## hexagonal MoSTe (P63mc)
r2SCAN+rVV10 results
volume: 21.4 Å³ per atom